First-principles data

* KRhP (space group P4/nmm), compare: mixture: PBE volume in PBE 27.31 Å³ per atom, formation energy in PBE -0.647 eV per atom